Simulation summary

## L12 Au3Li
MS2 results
remark: doubtful
D(E) averaged from about 0.2 eV below to about 0.2 eV above EF: 0.238 states/eV per atom

## BiInCs2Br6 (space group Fm-3m, cubic)
DFT-PBE results
formation enthalpy: -1.3 eV/atom

## AlMg (space group P2/m, monoclinic), (001) facet, 7.6 Å thick
DFT-PBE results
theoretical electronic band gap: 0.0 eV
experiment: bulk AlMg (phase not stated): band gap = 0 eV (metallic, no gap)

## PtNiSi (space group P3m1)
DFT-PBE results
remark: without LO-TO splitting
highest-frequency Γ mode without LO–TO splitting: 369 cm-1

## AlGa2AsSb2 (space group P3m1, trigonal), (11-20) facet, 8.5 Å thick
DFT-PBE results
E_vac − E_VBM: 4.6 eV

## Ge2Si3C5 (space group R3m, rhombohedral), point defect V(Si)⁰ (site 1 of 3), supercell size: 40 atoms
DFT (LDA) results
theoretical gap between the highest occupied and lowest unoccupied levels: 0.000 eV

## Sn2HfSSe5 (space group Cm, monoclinic)
SevenNet-l3i5+D3(BJ) (machine-learned potential) results
lowest zone-centre optic mode frequency (negative when imaginary): 39.66 cm-1

## CoCuAl (space group I4mm), (110) surface, 8.0 Å film
DFT-PBEsol results
surface energy per unit area: 2.0 J m⁻²